Calculated properties

compound & system & method & remark & core-level C 1s binding-energy shift (relative to C bonded to 4 C in gaseous Hthd, 1.51, 1.53, 1.54 and 1.54 Å from its heavy neighbours) [eV] \\
\hline
SiO$_{2}$ (amorphous, Si-CH$_{3}$ coverage 4.1 nm⁻²) & C atom (in C11H20O2; bonded to 4 C; one of 2 alike) of reacted 2,2,6,6-tetramethyl-3,5-heptanedione (enol) (turned into C12H23O2 (with CH3 from the slab, on Si)), surface coverage 0.34 nm⁻² & HSE06 ΔSCF on r²SCAN+rVV10 geometries & not checked against measurements; one small patch, and a learned potential made the glass; other products may be lower & -1.27 \\